Simulation summary

With r2SCAN+rVV10, we obtain for AsBr₆Fr₂Na (Fm3̄m) a mean atomic volume of 33.8 Å³ per atom. Calculations on BiNaTe₂ (R3̄m) with r2SCAN+SOC yield a hole-band spin splitting of 0.00 meV, a spin-splitting parameter α of the valence band of 0.00 eV Å, a CB spin splitting of 0.00 meV and a conduction-band spin-splitting constant α of 0.00 eV Å. Calculations on Cl₂CrO₂Sc (Pmm2) with r2SCAN+U+rVV10 yield an in-plane m_h* of 0.91 mₑ, an effective hole mass for density of states calculations of 2.2 mₑ, a N_V (300 K) of 8e+19 cm⁻³, a valence-band separation E_v1 − E_v2 within the VBM spin channel of 0.72 eV and an absolute energy difference between the majority- and minority-spin VBMs of 1.16 eV. Calculations on AgGaMgY (F4̄3m) with DFT (r2SCAN) yield an elastic constant C11 of 97.1 GPa, an elastic constant C12 of 57.5 GPa and an elastic constant C44 of 41.7 GPa. With DFT (r2SCAN), we obtain for dhcp palladium an ε″ (interband, 3 eV) of 11 and an ε″ (interband, 5 eV) of 5.2. With DFT (r2SCAN), we obtain for Co₂YZr (P4/mmm) (remark: metallic, and in good metals electrons carry most of the heat) a B/G ratio of 1.70, a longitudinal sound velocity of 5.09 km/s, a sound velocity v_T (shear mode) of 2.92 km/s, a v_m of 3.25 km/s, a Debye temperature of 369 K and a glass limit of κ_lat of 0.89 W m⁻¹ K⁻¹. With DFT (r2SCAN), we obtain for Zn2TiON2 (Cmc21) a modulus of rigidity of 50.9 GPa, a Young's modulus of elasticity of 135 GPa, a lateral contraction ratio ν of 0.33, a crystal density of 5.09 g/cm3, a hydrostatic bulk modulus of 129 GPa and a universal elastic anisotropy index of 0.15. Calculations on SrHf(AsO4)2 (P-3) with DFT (r2SCAN) yield a modulus of rigidity of 29.8 GPa, a Young's modulus of elasticity of 70.9 GPa, a lateral contraction ratio ν of 0.19, a crystal density of 5.01 g/cm3, a hydrostatic bulk modulus of 31.5 GPa and a universal elastic anisotropy index of 2.9.